Calculated properties

According to GGA-PBEsol, a TiPt$_{2}$Ga(10-10) slab [P6$_{3}$/mmc, #194] (7.3-Å-thick slab) has an electron work function of 4.43 eV.

According to HSE, B substituting for N in Cr3PtN [Pm-3m] (1 in 8) (remark: doubtful: the cells may be in different spin or electronic states, so their differences needn't come from the stated change) has a total spin magnetic moment of the cell of 90.97 μ_B.

At the HSE level, HfLi$_{4}$Hg [C2/m, #12] shows a heat of formation of 0.08 eV per atom.

According to r2SCAN+rVV10, a Rh$_{3}$Sn(100) slab [I4/mmm, #139] (4.0-Å-thick slab) (remark: doubtful: it includes the strain energy of another functional's geometry) has a surface energy of 2.20 J/m^2.

According to DFT-LDA, the (10-10) surface of FeCo3Ni8 [P-31m] (3.7 Å film) has a density of electronic states g(E) within roughly 0.2 eV on either side of the Fermi level of 1.632 states/eV per atom, a spin polarisation near the Fermi level of -79.12 % and a largest local spin magnetic moment μ$_{spin}$ of 2.641 μ_B.

At the HSE level, a Ni$_{6}$SiS$_{2}$(100) slab [I4mm, #107] (6.9-Å-thick slab) shows a density of electronic states g(E) within roughly 0.2 eV on either side of the Fermi level of 0.427 states/eV per atom.

At the GGA-PBEsol level, Ge3Si2 [I41/amd] shows a calculated smallest valence-to-conduction band gap at the same k-point of 0.301 eV.

At the r2SCAN+D3(BJ) level, the (001) surface of tetragonal YNbO4 [I41/a] (5.4 Å film) shows a surface energy of 1.16 J/m^2.

At the DFT-LDA level, neutral rubidium on the cesium site in CsRb$_{2}$Ag$_{3}$As$_{2}$ [R-3m, #166] (32-atom supercell, elemental reference states) (remark: doubtful: it includes the strain energy of another functional's geometry) shows a defect formation enthalpy ΔH$_{f}$ of 0.26 eV.

According to HSE, a neutral nitrogen-site vacancy in Ta$_{5}$NbN$_{3}$ [R3, #146] (36-site supercell) has a density of electronic states g(E) within roughly 0.4 eV on either side of the Fermi level of 0.363 states/eV per atom.

According to HSE, a neutral H interstitial in In5GaN6 [P2] (24-atom cell, from the pure elements) (remark: doubtful: it includes the strain energy of another functional's geometry) has a defect formation enthalpy ΔH$_{f}$ of 1.17 eV.

According to PET-OMat-S (machine-learned potential), an Au$_{3}$Ag$_{3}$Al$_{2}$(10-10) slab [P-62m, #189] (18.8-Å-thick slab) has a surface energy of 0.96 J/m^2.

According to PET-MAD-S 1.6 (machine-learned potential), Al$_{7}$P$_{4}$Sb$_{3}$ [R3, #146] has a heat of formation of -0.48 eV per atom.

At the PET-OMat-S (machine-learned potential) level, RuCo2Ni2Al5 [Amm2] shows a VRH shear modulus G of 80.20 GPa, a Young's modulus (Voigt–Reuss–Hill average) of 208.1 GPa, a Hill-averaged Poisson ratio of 0.297, a polycrystalline longitudinal sound velocity of 6.587 km s⁻¹, a S-wave velocity of the polycrystalline material of 3.538 km s⁻¹ and an elastic Debye temperature θ$_{D}$ of 510.7 K.

According to GGA-PBEsol, a neutral boron-site vacancy in SrCo$_{3}$B$_{2}$ [P6/mmm, #191] (36-atom supercell, elemental reference states) has a defect formation enthalpy ΔH$_{f}$ of 2.10 eV.

According to MACE-MPA-0 (machine-learned potential), Cd4ZrTiO8 [P2221] has an atomic volume of 14.2 Å^3/atom.

According to TASK, the (110) surface of TiSiC2 [Pmc21] (11.4 Å film) has a conduction band minimum below the vacuum level of 2.77 eV.

According to r²SCAN, a neutral gallium-site vacancy in TiCoPtGa [R3m, #160] (32-site supercell) has a density of electronic states g(E) within roughly 0.4 eV on either side of the Fermi level of 0.474 states/eV per atom, a spin polarisation near the Fermi level of -0.34 %, a total spin magnetic moment of the cell of 1.196 μ_B and a largest local spin magnetic moment μ$_{spin}$ of 1.713 μ_B.

At the HSE level, zirconium substituting for tantalum (8-fold site) in TaMo [I4/mmm, #139] (site fraction 1/16) shows a density of electronic states g(E) within roughly 0.4 eV on either side of the Fermi level of 0.563 states/eV per atom.

According to HSE, the (11-20) surface of Mg2Cd2Se3Te [R3m] (4.3 Å film) has a conduction band minimum below the vacuum level of 3.20 eV.

At the rev-vdW-DF2 level, a sheet of SnPtSSe3 [Cm] (1 layer) shows a heat of formation of -0.32 eV per atom.

According to HSE, neutral bromine on the chlorine site in Cs$_{3}$ClBr$_{2}$ [P-3m1, #164] (24-site supercell) has a calculated widest gap in the density of states around E$_{F}$ of 5.571 eV and a calculated energy of the lowest unoccupied state relative to the highest occupied state of 5.571 eV.

According to MACE-MPA-0 (machine-learned potential), BaCaZn$_{4}$O$_{6}$ [C2/m, #12] has an atomic volume of 13.1 Å^3/atom.

At the MACE-MPA-0 (machine-learned potential) level, YTi$_{2}$Rh$_{3}$ [P4/mmm, #123] shows a heat of formation of -0.77 eV per atom.

According to DFT-LDA, Br substituting for S (site 3 of 4) in Sn5S8Se2 [P-3m1] (1 in 24) (remark: doubtful: it includes the strain energy of another functional's geometry) has a ΔE$_{sub}$ of -0.13 eV.

According to PBEsol+DMFT, L21 MnFe$_{2}$Si has a maximum long-time d-shell magnetic moment in the paramagnetic phase of 2.698 μ_B and a max. d-shell μ$_{inst}$ of 3.035 μ_B.

According to GGA-PBEsol, a CaIn$_{2}$SnBi$_{2}$(110) slab [Pmc2$_{1}$, #26] (4.2-Å-thick slab) has an electron work function of 3.88 eV.

At the HSE06+D3 level, a sheet of Hf2ZrTiSe8 [C2/m] (1 layer) shows an energy of cleavage of 0.26 J/m^2.

According to HSE, antimony substituting for selenium in CdZn$_{5}$SeTe$_{5}$ [P3m1, #156] (site fraction 1/4) (remark: doubtful: it includes the strain energy of another functional's geometry) has a ΔE$_{sub}$ of 2.58 eV.

According to GGA-PBEsol, a neutral cesium-site vacancy (14-fold site) in Cs$_{2}$Sr$_{2}$AsSb [P4mm, #99] (24-site supercell) (remark: doubtful: the moment doesn't fit the electron count, so bands are partly filled on this k-mesh) has a total spin magnetic moment of the cell of 0.748 μ_B and a largest local spin magnetic moment μ$_{spin}$ of 0.079 μ_B.

At the r²SCAN level, a neutral Ca interstitial in Ca2MgZn3 [R-3m] (24-atom cell) shows a maximum displacement of a host atom from its unrelaxed position of 1.550 Å.

At the M06-SX level, AlIn$_{2}$Ga$_{5}$As$_{7}$Sb [Pm, #6] shows a calculated bandgap energy of 0.16 eV.